Computed values

At the transition-state theory on optB88-vdW//r2SCAN+rVV10 level, the reaction CHO2* + H* → H2 + CO2* at a full inhibitor layer of HCOOH (bound by HCOOH + OH* → CHO2* + H2O; 4.5 per nm²) on amorphous Al2O3 with 7.2 OH per nm² (1.11 nm² cell) (remark: r2SCAN+rVV10 missed its lab check on layers' densities and losses; one patch of a glass that a learned potential made; the initial surface has a lower form; the slab has a lower form; with estimated vibrations) shows a log10 of the forward rate constant in s⁻¹ at 250 °C of -3.0.